Computed values

1. Mg₃Mn₂HgTe₆ (P3m1): MACE-MPA-0 (machine-learned potential) (remark: not the ground state; without LO-TO splitting) top zone-centre optical mode 252 cm-1
2. La₂Pd₂PBiO₂ (P4mm): SevenNet-0 (machine-learned potential) (remark: doubtful: it relaxed to a cell whose proportions differ from the given one's by over 8%; without LO-TO splitting) top zone-centre optical mode 400 cm-1
3. InSiTe₃ (P-31m), (0001)-plane biaxial strain: +2.4%, cell clamped out of plane: rVV10 (remark: without LO-TO splitting) top zone-centre optical mode 449 cm-1
4. SbGa₂NAs₂ (Imm2): DFT (PBEsol) (remark: without LO-TO splitting) top zone-centre optical mode 371 cm-1
5. Ti₄Mn (I4/m): r2SCAN meta-GGA (remark: without LO-TO splitting) top zone-centre optical mode 290 cm-1
6. Ca6MgCd3Ga2 (I4mm): DFT (PBEsol) (remark: without LO-TO splitting) top zone-centre optical mode 212 cm-1
7. KAg₃ZrSe₄ (P-43m), ε_[110] = +0.8%, uniaxial: HISS (remark: without LO-TO splitting) top zone-centre optical mode 289 cm-1
8. NbS₂F₂ (P-1), under 1 GPa: rVV10 (remark: without LO-TO splitting) top zone-centre optical mode 558 cm-1
9. InNbCu₄ (F-43m): PET-OMat-S (machine-learned potential) (remark: without LO-TO splitting) top zone-centre optical mode 314 cm-1
10. C₃Si₂ (I4₁/amd): GFN1-xTB (tight binding) (remark: without LO-TO splitting) top zone-centre optical mode 968 cm-1
11. Ta2TiIr (Fm-3m): HSE06 hybrid DFT (remark: without LO-TO splitting) top zone-centre optical mode 271 cm-1
12. AuRhCuZn (F-43m): DFT (PBEsol) (remark: without LO-TO splitting) top zone-centre optical mode 210 cm-1